Simulation summary

crystal & system & method & remark & result \\
\hline
pristine Pt(111) & surface Pt atom (bonded to 9 Pt, and to O of the adsorbate; 0.1 Å above the adsorbate-free surface's top heavy atom; one of 3 alike) beside the adsorbed product of the step OH* → O* + H* (earlier: OH is adsorbed alone), surface coverage 0.94 nm⁻² & PBEsol ΔSCF on r2SCAN+rVV10 geometries & the program warned about the relaxation's electronic state; the product may have lower forms & Pt 4f7/2 binding energy (referenced to the Fermi level, calibrated to one measured line) 71.20 eV; XPS chemical shift of Pt 4f7/2 from the substrate component 0.13 eV \\
S diffusion along the coincidence interface of Rh(111) with O-terminated α-quartz SiO2(0001) & matched at 13:4 surface cells, rotated by 13.9°, SiO2 strained by -1.5% and -1.5% & RPBE & the same calculation in r2SCAN missed its lab check; an idealized interface & energy of substitutional S relative to the lowest-energy S configuration there 0.16 eV; substitutional sulfur–rhodium vacancy pair energy relative to the most stable sulfur state there 0.00 eV; relative energy of the S interstitial or interstitialcy, referenced to the most stable S state there 1.11 eV \\